With PET-MAD-S 1.6 (machine-learned potential), we obtain for Br2ClGeIRb2 [Immm] a maximum phonon frequency at Γ (simulation cell) of 122.7 1/cm.
With PET-OMAD-S (machine-learned potential), we obtain for Cd2Cs2Cu2SSe3 [Cm] a maximum phonon frequency at Γ (simulation cell) of 370.7 1/cm.
Calculations on Bi2Cu2S4SeSr2Te [Amm2] with PET-MAD-S 1.6 (machine-learned potential) yield a maximum phonon frequency at Γ (simulation cell) of 258.3 1/cm.
With PET-OMAD-S (machine-learned potential), we obtain for Cd3K3Na3PbS12Sn2 [C2] a maximum phonon frequency at Γ (simulation cell) of 357.2 1/cm and an excess enthalpy over a mechanical mixture of I-4 KNaCdSnS4 and I-4 KNaCdPbS4 of 0.524 meV atom⁻¹.
With PET-OMat-S (machine-learned potential), we obtain for Cd4Mg2S2Se3Te [C2] a maximum phonon frequency at Γ (simulation cell) of 241.4 1/cm and an excess enthalpy over a mechanical mixture of Immm MgCd2SSe2 and Immm MgCd2STe2 of 5.037 meV atom⁻¹.
Calculations on AuCu4HgS8Sb2 [Amm2] with PET-OMat-S (machine-learned potential) yield a maximum phonon frequency at Γ (simulation cell) of 283.6 1/cm and an excess enthalpy over a mechanical mixture of I-42m AuCu2SbS4 and I-42m HgCu2SbS4 of 1.704 meV atom⁻¹.
With MACE-MPA-0 (machine-learned potential), we obtain for Mg5InGa2 [C222] a maximum phonon frequency at Γ (simulation cell) of 237.0 1/cm and an excess enthalpy over a mechanical mixture of I4/mmm In3Ga and I4/mmm Mg3Ga of -18.25 meV atom⁻¹.
Calculations on HfTi3V2Si4Ge2 [Pmm2] with PET-OMat-S (machine-learned potential) yield a maximum phonon frequency at Γ (simulation cell) of 382.1 1/cm.